| compound | system | method | remark | oxygen-17 quadrupolar coupling C_Q [MHz] | EFG asymmetry parameter η |
|---|---|---|---|---|---|
| amorphous InGaZnO4 (a-InGaZnO4) | O atom (bonded to 1 In, 1 Ga and 1 Zn; 3.96 Å from the defect) at interstitial H (charge +1; as a hydroxyl; nearest metals Zn at 2.3 Å, Zn at 2.6 Å, Zn at 2.6 Å, Zn at 2.7 Å and Ga at 2.8 Å) | r2SCAN | such values missed their lab check; a learned potential made the glass | 4.78 | 0.56 |